When Al4CuPt in #123 is calculated with PET-MAD-S 1.6 (machine-learned potential), the lowest ω_opt(Γ) (< 0 if imaginary) is 130.1 1/cm. We ran MACE-MPA-0+D3(BJ) (machine-learned potential) on TiNiCl6 in #146 and found that its lowest ω_opt(Γ) (< 0 if imaginary) is 95.16 1/cm.